Calculated properties

crystal  case  functional  remark  lower limit of lg(r_TiN(100)/r_SiO₂) at 350 °C  log10(r_TiN(100)/r_SiO₂) upper bound (350 °C)
bare TiN(100) versus amorphous SiO2 with 4.1 OH per nm²  initial uptake of bis(N,N'-diisopropylacetamidinato)manganese with no inhibitor, precursor at 10 Pa  transition-state theory on rev-vdW-DF2//r²SCAN+rVV10 (no better than guessing on published processes)  this method missed its lab check on sticking probabilities; first steps on ideal surfaces, not a film's selectivity; one patch of a glass that a learned potential made; the limits are for a further step that takes 1 s or no time; the slab has a lower form; this approach missed its lab check on selectivity; uptake on SiO2 may be too high; uptake on TiN(100) may be too high  -2.2  -0.4